Calculated properties

At the r²SCAN+rVV10 level, the band of the bend of OH bonded to Hf and Zr (the highest in wavenumber of 3 such; one mode per cell) at the reacting site after the step Zr-O-H* + HfCl4 → Zr-O-HfCl3* + HCl (earlier: ZrCl4 binds at O-H and loses Cl as HCl, then H2O replaces the grafted group's Cl with OH, releasing HCl (three times)) on OH-terminated α-cristobalite SiO2(101) with 4.9 single Si-OH groups per nm² (1.6 nm² cell) (remark: such values missed their lab check in r2SCAN+rVV10; the product may have lower forms) shows a harmonic wavenumber of 780 cm-1 and a harmonic wavenumber with D in place of H of 582 cm-1.